Calculated properties

Q: What does PET-OMat-S (machine-learned potential) give for Sc4ZnAuAg6 (I4mm)?
A: The heat of formation is -0.4 eV per atom.

Q: What does GGA-PBEsol give for ordered Na0.25Li0.75O (P-1) (P-1 ordering, 44% unlike pairs) (remark: doubtful: the cells may differ in a second way, such as a distortion that only some of them made, so their differences needn't come from the stated change)?
A: The energy relative to the Cm ordering is -20.71 meV atom⁻¹.